When a neutral Bi-on-Sb antisite defect in a sheet of BiSnSbS₄ (28-site supercell) is calculated with HSE06@PBE (remark: doubtful), the valence band maximum below the vacuum level is 6.13 eV.
We ran HSE on the (010) surface plane of AlScLuN₃ (space group Imm2) (9.0 Å thick layer) and found that its valence band maximum below the vacuum level is 4.18 eV.
We ran HSE06@PBE on a nanosheet of MoTe₄Br (space group P1̄) (number of layers: 2) and found that its valence band maximum below the vacuum level is 5.15 eV.
We ran optB88-vdW on a nanosheet of InSbTe₃ (space group R3m) (number of layers: 2) (remark: doubtful) and found that its valence band maximum below the vacuum level is 3.90 eV.
We ran HSE on the (100) surface of ZrO2 (space group P42/nmc) (5.4 Å film) and found that its valence band maximum below the vacuum level is 5.65 eV.
We ran PBE+D3 on the (010) surface of In2AlP2As (space group Cm) (4.1 Å film) and found that its valence band maximum below the vacuum level is 5.39 eV.
When a neutral Sb-on-Bi antisite defect (next to 1 Se and 5 Te) in a sheet of Bi₃SbSeSTe₄ (20-site supercell) is calculated with GGA-PBEsol (remark: doubtful), the valence band maximum below the vacuum level is 5.17 eV.
We ran HSE06@PBE on the (110) surface plane of tetragonal SrC₂ (11.6 Å thick layer) and found that its valence band maximum below the vacuum level is 5.53 eV.